Computed values

r2SCAN gives hexagonal CuDy₃SiS₇ in P6₃, hexagonal (remark: 4f levels left out) a theoretical direct band gap of 2.32 eV.